Computed values

A Lu_Ru center in B20 ruthenium monosilicide (1 out of 16) was studied in TM (remark: doubtful: the cell isn't fully relaxed), where its calculated energy separation between the highest filled and lowest empty states equals 0.000 eV.
Hf2Zr3TiFeSe2 in Cm was studied in PET-OMat-S (machine-learned potential), where its average volume per atom equals 18.7 Å³/atom.
Within r2SCAN, As substituting for S in CuHfNS in R-3m (1 in 8) is found to have a substitution energy E_sub of 1.81 eV.
Within HSE06, nadorite (ClO2PbSb) is found to have a bulk elastic modulus of 52 GPa.
Sb substituting for S (site 1 of 3) in AgCu2PS4 in Pmn21 (1 in 16) was studied in vdW-DF2 (remark: doubtful: it includes the strain energy of another functional's geometry), where its substitution energy E_sub equals 1.96 eV.
Within PBEsol+DMFT, the (1 0 0) CoNiPt2 surface in I4/mmm, tetragonal (5.7-Å-thick slab) is found to have a calculated VBM–CBM gap of 0.00 eV.
the (1 0 0) Ca2Cl5Rb surface in Immm, orthorhombic (6.3-Å-thick slab) was studied in r2SCAN, where its electron affinity (EA) equals 1.87 eV.
Within PBEsol, a neutral Pd vacancy (site 1 of 2) in TiFePd4 in Cmmm (36-atom cell) is found to have a near-Fermi-level density of states (DOS, window half-width ≈ 0.4 eV) of 0.782 states/eV per atom, an electron spin polarization in an energy window around EF of -43.88 %, a total spin magnetic moment of the cell of 15.21 Bohr magnetons and a maximum site-projected spin moment of 2.668 Bohr magnetons.
Within r2SCAN+SOC, the (1 0 0) GaRhSr surface in P4/nmm, tetragonal (13.1-Å-thick slab) (remark: doubtful: it includes the strain energy of another functional's geometry) is found to have a surface energy per unit area of 1.03 J m⁻².
Within HISS, a V_Ga[0] center (9-fold site) in Ga4Pt6Sr in P-6m2, hexagonal (supercell size: 33 atoms) is found to have a near-Fermi-level density of states (DOS, window half-width ≈ 0.4 eV) of 0.211 states/eV per atom.
Mo substituting for V in VSiSb in P4/nmm (1 in 8) was studied in WC, where its near-Fermi-level density of states (DOS, window half-width ≈ 0.4 eV) equals 0.329 states/eV per atom.
Within PBEsol, Co6FePd in P3m1, trigonal is found to have a near-Fermi-level density of states (DOS, window half-width ≈ 0.2 eV) of 0.979 states/eV per atom, an electron spin polarization in an energy window around EF of -58.21 % and a maximum site-projected spin moment of 2.406 Bohr magnetons.
Within r2SCAN, Al5AsN2PSb in Cm, monoclinic is found to have a near-Fermi-level density of states (DOS, window half-width ≈ 0.4 eV) of 0.156 states/eV per atom.
the (1 1 0) FePdRh surface in P4/nmm, tetragonal (3.8-Å-thick slab) was studied in r2SCAN (remark: doubtful: it includes the strain energy of another functional's geometry), where its surface energy per unit area equals 2.04 J m⁻².
IO2PbSb in P21/m, monoclinic was studied in PBEsol, where its softest optical mode frequency at q = 0 (negative if unstable) equals 50.45 1/cm.
A Sr_i[0] center in Pd4Si2Sr in P42/mnm, tetragonal (supercell size: 28 atoms) was studied in r2SCAN (remark: doubtful: the cell, or its vacuum, may be too small for this result), where its displacement d_max of the most displaced host atom equals 1.604 angstrom.
Within HSE06, K2AuI2Br3 in P1 is found to have an average volume per atom of 39.6 Å³/atom.
A Cl_S center (site 5 of 5) in HgS5SeZn5 in P3m1, trigonal (1 out of 20) was studied in MACE-MPA-0 (machine-learned potential), where its substitution energy E_sub equals 0.01 eV.
the (0 0 1) O4WZn2 surface in C2/c, monoclinic (8.7-Å-thick slab) was studied in PBEsol (remark: doubtful: the cells may differ in a second way, such as a distortion that only some of them made, so their differences needn't come from the stated change), where its electron affinity (EA) equals 3.76 eV.
A V_As[0] center (site 3 of 5) in Al7As5P2 in Cm, monoclinic (42-atom simulation cell, with respect to the elemental phases) was studied in PBEsol, where its defect formation enthalpy ΔHf equals 3.82 eV.
Within PBEsol, a V_La[0] center in BLa2Pd4Pt2 in I4/mmm, tetragonal (36-atom simulation cell, with respect to the elemental phases) is found to have a defect formation enthalpy ΔHf of 3.32 eV.
Within PET-OMat-S (machine-learned potential), Ba2Pt6GaAs in R-3m is found to have an average volume per atom of 22.5 Å³/atom.
Within r2SCAN, NiPTa4 in P4/mcc, tetragonal is found to have a unit-cell parameter a of 6.134 angstrom, a length of lattice vector c of 4.916 angstrom, a theoretical density of 14.61 g/cm³, an average nearest-neighbor distance ⟨dNN⟩ of 2.550 angstrom and a minimum nearest-neighbour distance of 2.458 angstrom.
Within r2SCAN+D3(BJ)-ATM, Ir substituting for Ga in hexagonal InGaO3 in P63/mmc (1 in 6) is found to have a substitution energy E_sub of 6.06 eV.
Within rMS-RPBEl, the (0 0 1) As2Pd4Sc surface in P42/mnm, tetragonal (10.0-Å-thick slab) is found to have a near-Fermi-level density of states (DOS, window half-width ≈ 0.2 eV) of 0.529 states/eV per atom.
Within r2SCAN, a Si_Al center in AlAs2In in P3m1, trigonal (1 out of 9) is found to have a unit-cell parameter a of 4.162 angstrom, a length of lattice vector c of 6.837 angstrom, a mean dopant–neighbour distance over the 4 closest atoms of 2.461 angstrom and a volumetric strain based on volume per atom of 0.386 %.
the (11-20) Bi2Hf3P2Ti surface in P3m1, trigonal (5.6-Å-thick slab) was studied in PET-OMAD-S (machine-learned potential), where its surface energy per unit area equals 1.54 J m⁻².
Within PBEsol, a Br_S center in AgMnS4Zn2 in I-42m, tetragonal (1 out of 16) is found to have a unit-cell parameter a of 5.370 angstrom, a length of lattice vector c of 11.21 angstrom, a mean dopant–neighbour distance over the 4 closest atoms of 2.656 angstrom and a volumetric strain based on volume per atom of 2.168 %.
Within LDA, an O_i[0] center in FH11Sc4 in Cm, monoclinic (32-atom simulation cell, with respect to the elemental phases) (remark: doubtful: it includes the strain energy of another functional's geometry) is found to have a defect formation enthalpy ΔHf of -3.94 eV.
Within PBEsol, a neutral Cr-on-Zn antisite in CrCo2Zn2 in I4/mmm (25-atom cell, from the pure elements) is found to have a defect formation enthalpy ΔHf of 1.03 eV.
A V_O[0] center (6-fold site) in BaCaO6Ta2 in P4/mmm, tetragonal (supercell size: 30 atoms) was studied in HSE06, where its near-Fermi-level density of states (DOS, window half-width ≈ 0.4 eV) equals 0.195 states/eV per atom.
Within HSE06, NTiZr2 in P63/mmc, hexagonal is found to have a calculated VBM–CBM gap of 0.00 eV.